First-principles data

Crystal & Space group & Case & Functional & Result & experimental value \\
\hline
WMo$_2$C$_3$ & P$\bar{6}$m2, #187 & neutral interstitial nitrogen (N$_{\mathrm{i}}$), 24-atom cell & LDA & near-Fermi-level density of states (DOS, window half-width ≈ 0.4 eV) 0.190 states/eV per atom & - \\
chalcopyrite CGSe & I$\bar{4}$2d, #122 & (1 1 0) surface, 4.0 Å film & GGA-PBEsol & conduction band minimum below the vacuum level 3.7 eV & CuGaSe2 (I-42d): electron affinity 4 eV \\
Cs2WCl6 & - & (110) film, about 7 Å thick, with I for the outermost Cl & HSE & ionization potential (IP) 4.8 eV & - \\
Hf$_5$CN$_4$ & I4/m, #87 & (0 0 1) surface, 4.6 Å film & MACE-MPA-0 (machine-learned potential) & surface energy γ 1.5 J m-2 & - \\